Calculated properties

amorphous InGaZnO4 (cooled at 3 K/ps), In atom (bonded to 5 O at 2.09 to 2.31 Å), defect-free, quenched sample 5 by HSE06 on r2SCAN geometries (remark: such values missed their lab check, which had only other elements; a learned potential made the glass) → ¹¹⁵In NMR quadrupolar coupling parameter C_Q -151 MHz